Calculated properties

With r2SCAN and r2SCAN+rVV10, we obtain for Ca3Sb2Te2S4 (#166) a static dielectric constant of 37. Calculations on laurionite (Pb(OH)Cl) with DFT (r2SCAN) yield a rms displacement at 298 K (Pb, a) of 0.147 Å, a rms displacement at 298 K (Pb, b) of 0.138 Å, a rms displacement at 298 K (Pb, c) of 0.174 Å, a rms displacement at 298 K (O, a) of 0.130 Å, a rms displacement at 298 K (O, b) of 0.139 Å and a rms displacement at 298 K (O, c) of 0.141 Å.